At the r2SCAN meta-GGA level, a neutral missing Mg atom in orthorhombic Nb2MgS4 (space group Pnnm) (Mg-rich growth conditions) shows a unrelaxed formation energy of 1.41 eV and a change of net moment of 0.0 μB. According to r2SCAN+rVV10, a neutral missing S atom in orthorhombic Y2BaS4 (space group Pnma) (Wyckoff position 4c at (0.48, 0.25, 0.28), S-rich limit) has a unrelaxed formation energy of 5.15 eV.